Simulation summary

Within optB88-vdW//r2SCAN+rVV10, the reaction MoO2Cl2 → MoO2Cl* + Cl* at a full inhibitor layer of (dimethylamino)trimethylsilane (bound by SiMe3(NMe2) → SiC4H12N* + CH3*; 0.9 per nm²) on bare a-Al2O3 (surface cell area 1.11 nm²) (remark: not checked against measurements; one patch of a glass that a learned potential made) is found to have a ΔE_TS (vs. separated reactants) of -0.51 eV, an energy barrier with respect to the adsorbed state of 1.26 eV and a ΔE, separated reactants → adsorbed products of -1.17 eV. The reaction Ru(dmpd)2 → Ru(dmpd)* + dmpd* (Ru(dmpd)2 = bis(2,4-dimethylpentadienyl)ruthenium) on amorphous MoO3 with 4.1 OH per nm² (a model of molybdenum's native oxide) (1.46 nm² cell) was studied in rev-vdW-DF2//r2SCAN+rVV10 (remark: r2SCAN+rVV10 missed its lab check on barriers; from a constrained structure, not a true saddle; one patch of a glass that a learned potential made), where its ΔE_TS (vs. separated reactants) equals 0.99 eV. Within r2SCAN on r2SCAN+rVV10 geometries, the reaction Si-O + NH3 → Si-NH2 + H-O of one molecule with one Si-O bond in Si28B6P4O75 glass (a borophosphosilicate with Si, B and P in the atomic proportions 14:3:2) (attack at Si in 4-fold O coordination, leaving O attached to 1 P and 1 Si with a bond angle of 123°, at one 1.66 Å bond selected for a low-energy TS) (remark: barely checked against measurements; the glass is a bond-switching model; other bonds change too; probably about 0.2 eV too low, to judge by coupled cluster on molecules; includes a lasting rearrangement of the glass) is found to have a reaction barrier measured from the free molecule and the empty glass of 0.44 eV. Within r2SCAN+rVV10, the reaction Ru(EtCp)2 → C14H17Ru* + H* (by C-H scission; Ru(EtCp)2 = bis(ethylcyclopentadienyl)ruthenium) at a full inhibitor layer of pyridine (bound by pyridine → C5H4N* + ½ H2; 4.6 per nm²) on bare Mo(110) (1.54 nm² cell) (remark: not checked against measurements; the inhibitors move aside, over an unknown barrier) is found to have a ΔE_TS (vs. separated reactants) of 1.24 eV, an energy barrier with respect to the adsorbed state of 2.02 eV, a change in transition-state energy on inhibition, inhibited minus uninhibited, most favourable site on each surface of 4.34 eV and a ΔE, separated reactants → adsorbed products of 0.72 eV.